First-principles data

At the r2SCAN level, an O atom (bonded to 3 Ga; 3.63 Å from the defect) at an O vacancy (charge 0; the missing O was bonded to 1 In and 2 Ga; nearest metals Ga at 1.6 Å, Ga at 1.8 Å, In at 2.3 Å, Zn at 2.9 Å and Zn at 3.0 Å) in InGaZnO4 in the amorphous phase (remark: such values missed their lab check; a learned potential made the glass) shows a ¹⁷O quadrupolar coupling constant C_Q of 5.09 MHz and an asymmetry parameter η of the electric field gradient tensor of 0.36.